formula, space group, system, theory, result
Cs2PuO2F4, C2/m, -, DFT-PBEsol, density 5.766 g/cm³; mean distance to the nearest neighbour 2.239 Å; lattice constant a 10.94 Å; lattice constant b 6.557 Å; lattice constant c 4.962 Å; β of the conventional cell 91.18 °
Pt2NiSi3, R3m, -, HISS, density of states within about 0.2 eV of the Fermi level 0.266 states/eV per atom
Y2ZnSnO6, C2/m, at p = 2.5 GPa, DFT-PBEsol, volume 12 Å³ per atom
Rh8Cu, I4/mmm, at p = 12 GPa, GFN1-xTB (tight binding), volume 13 Å³ per atom
LuVNO, P4/mmm, -, DFT-PBEsol, largest spin moment on one atom 2.020 μB
C6H14N4O4S2, P-1, at p = 2 GPa, G0W0+BSE, binding energy of the lowest direct exciton 1.712 eV; energy of the lowest bright exciton 4.604 eV; refractive index at 589 nm with excitons 1.714
VSnNbS6, Cm, -, rev-vdW-DF2, density 4.116 g/cm³; mean distance to the nearest neighbour 2.426 Å; lattice constant a 17.79 Å; lattice constant b 3.379 Å; lattice constant c 6.541 Å; β of the conventional cell 111.0 °
Cd3Hg2ZnTe6, P3m1, -, DFT-HSE06, formation energy -0.5 eV per atom
chalcopyrite silver thioaluminate, -, "+2% biaxial strain parallel to (100), zero out-of-plane strain", DFT-r2SCAN, "energy relative to the unstrained cell 7.392 meV/atom; mean in-plane stress, positive in tension 2.747 GPa"
CsLiHgTe2, I-4m2, -, DFT (LDA), lowest optical phonon at the zone centre (negative if imaginary) 44.77 cm⁻¹
Hf8Si, I4/mmm, -, MACE-MPA-0 (machine-learned potential), volume 21 Å³ per atom
CaSbAsO6, P312, -, vdW-DF3-opt2, calculated smallest direct gap 3.530 eV